Simulation summary

| Formula | Symmetry | Case | Theory | Result |
|---|---|---|---|---|
| rhombohedral CaO8S2Sr | R-3 | - | HSE06 | computed E_g^dir 8.134 eV; m_h* (harmonic average over directions) 2.815 m₀ |
| orthorhombic B2Co3Zn2 | Cmmm | spins alternating (001) planes | PBEsol | net spin moment 0.00 Bohr magnetons per atom |
| rhombohedral Co2FeNi2 | R3m | -1.5% biaxial strain in the (0001) plane | HSE06 | computed band-gap energy 0.00 eV |
| tetragonal Al2As3In4Sb3 | P-4m2 | - | PBEsol | incompressibility 52 GPa |